First-principles data

Mg₂NiOS₃ (Amm2) was studied in TPSS (remark: doubtful: it includes the strain energy of another functional's geometry), where its energy of mixing from Mg2NiO4 and Mg2NiS4 in the Cmmm structure equals 89.09 meV/atom.